compound; space group; case; theory; remark; result
ordered Hf0.25Zr0.5Ti0.25Si2; Amm2; Hf_Zr (q = 0) defect, 36-atom cell; r2SCAN; -; DOS within ~0.4 eV of EF 0.254 states/eV per atom
AgAu2CuIn2; P-4m2; -; PBEsol; -; DOS within ~0.4 eV of EF 0.364 states/eV per atom
Ti2CrCoPt2Al2; P-4m2; -; r2SCAN; doubtful; "DOS within ~0.4 eV of EF 0.380 states/eV per atom; spin polarization near EF 85.77 %; largest local spin magnetic moment μ_spin 1.594 μB"
Ga2GeRh2; P-3m1; Al_Ga defect, 1 in 12; HSE06; -; DOS within ~0.4 eV of EF 0.366 states/eV per atom
D022 MoNi3; I4/mmm; neutral Mo-on-Ni antisite (site 1 of 2), 36-atom cell; PBEsol; -; DOS within ~0.4 eV of EF 0.817 states/eV per atom
Ag3AuGa4Mg4Zr2; Pm; -; PBEsol; -; "DOS within ~0.4 eV of EF 0.425 states/eV per atom; mixing enthalpy with respect to R-3m Mg2ZrAu2Ga2 and R-3m Mg2ZrAg2Ga2 0.890 meV per atom"
CrPt12Sn3; P4/mmm; Co_Pt defect (site 2 of 5), 1 in 24; r2SCAN; -; "DOS within ~0.4 eV of EF 0.628 states/eV per atom; spin polarization near EF 27.67 %; total magnetization of the cell 8.651 μB; largest local spin magnetic moment μ_spin 3.330 μB"
In5MgNi; P4/mmm; Va_In (q = 0) defect (11-fold site), 28-atom cell; PBEsol; -; DOS within ~0.4 eV of EF 0.450 states/eV per atom
4Hb-S2Ta; -; -; optB88-vdW; -; DOS within ~0.4 eV of EF 0.532 states/eV per atom
Al3Pt5; Pbam; -; MS1; -; DOS within ~0.4 eV of EF 0.287 states/eV per atom
Cu4NiRu; P4/mmm; -; r2SCAN; -; DOS within ~0.4 eV of EF 0.746 states/eV per atom
Ag12BiSbSn2; I4/mmm; -; r2SCAN; -; "DOS within ~0.4 eV of EF 0.275 states/eV per atom; mixing enthalpy with respect to P4/mmm Ag6SnSb and P4/mmm Ag6SnBi 0.664 meV per atom"
Co3CuNi4; P4mm; Rh_Co defect (next to 8 Co and 4 Cu), 16.7% Rh; PBEsol; -; "DOS within ~0.4 eV of EF 1.236 states/eV per atom; spin polarization near EF -55.56 %; total magnetization of the cell 13.56 μB; largest local spin magnetic moment μ_spin 1.713 μB"
AlPd2; Pnma; -; PBEsol; -; DOS within ~0.4 eV of EF 0.357 states/eV per atom
Fe4Pt; I4/m; Co_Pt defect, 1 in 5; BEEF-vdW; -; "DOS within ~0.4 eV of EF 0.691 states/eV per atom; spin polarization near EF -47.35 %; total magnetization of the cell 57.09 μB; largest local spin magnetic moment μ_spin 2.700 μB"
orthorhombic BW; -; Ga_B defect, 1 in 14; r2SCAN+SOC; -; DOS within ~0.4 eV of EF 0.360 states/eV per atom
AgCu8; I4/mmm; Mg_Ag defect, 1 in 5; r2SCAN+SOC; -; DOS within ~0.4 eV of EF 0.281 states/eV per atom
BNbPt; Cmcm; Va_Nb (q = 0) defect, 30-atom cell; r2SCAN+rVV10; -; DOS within ~0.4 eV of EF 0.440 states/eV per atom
ordered Sn0.1Ge0.9; Cm; P_Ge defect (site 4 of 5), 1 in 27; PBEsol; -; DOS within ~0.4 eV of EF 0.183 states/eV per atom
CuSnTi2; P4/mmm; Pt_Cu defect, 1 in 8; PBEsol; -; DOS within ~0.4 eV of EF 1.012 states/eV per atom
B4Hf5Nb; P4/m; -; HISS; -; "DOS within ~0.4 eV of EF 0.568 states/eV per atom; mixing enthalpy with respect to P4/mbm Nb3B2 and P4/mbm Hf3B2 -2.572 meV per atom"
TiP-type PZr; -; Sc_Zr defect, 6.25% Sc; PBEsol; doubtful: differences from other cells or methods may come from unequal k-meshes, smearings or other settings; DOS within ~0.4 eV of EF 0.304 states/eV per atom
Co2Rh; Fd-3m; Va_Co (q = 0) defect, 24-atom cell; optPBE-vdW; -; "DOS within ~0.4 eV of EF 1.186 states/eV per atom; spin polarization near EF -56.33 %; total magnetization of the cell 34.74 μB; largest local spin magnetic moment μ_spin 1.856 μB"
NbRh3; Pm-3m; Ta substituting for Rh, 16.7% Ta; TM; -; DOS within ~0.4 eV of EF 0.656 states/eV per atom